Formula & Space group & Case & Method & Vacuum work function [eV] \\
\hline
(0 1 0) PS$_{2}$Se$_{3}$Y$_{6}$ surface & C2/m, #12 & 17.7 Å thick film & BEEF-vdW & 2.96 \\